Simulation summary

crystal  space group  case  method  remark  total magnetic moment per cell [μ_B]  max. atomic spin moment ms [μ_B]
CsScS2  R3m  Sb substituting for S (site 2 of 2), 1 in 14  DFT-PBEsol  -  1  0.343
tetragonal Mg3Cd3Zn2Se8  P-4  neutral Cd vacancy (site 2 of 2), 32-atom supercell  DFT-PBEsol  doubtful: the moment doesn't fit the electron count, so bands are partly filled on this k-mesh  1.08  0.156
tetragonal Mg6LaCu2  P4/mmm  Mn at the Cu position, with 25% manganese  DFT-HSE06  -  3.802  4.314
Ga6AlN7  Cm  neutral N vacancy (site 3 of 7), 28-atom cell  r2SCAN+D3(BJ)  doubtful  0.499  0.043